Si solute in hexagonal Hf (P6₃/mmc) was studied in RPBE on r2SCAN geometries (remark: the same calculation in r2SCAN missed its lab check), where its equilibrium activation energy for diffusion by the interstitial mechanism, relative to its most stable site equals 2.28 eV. Within PBEsol on r2SCAN geometries, Ga solute in orthorhombic MoN (Pnma) (rich limits set by the pure elements or spontaneous vacancies, ignoring other compounds) (remark: not checked against measurements; the perfect host can distort, which makes this less sure; this route is in doubt) is found to have an equilibrium interstitial diffusion activation energy Q in the Mo-rich limit, measured from its lowest-energy site of 7.45 eV and an equilibrium interstitial diffusion activation energy Q in the N-rich limit, measured from its lowest-energy site of 8.52 eV.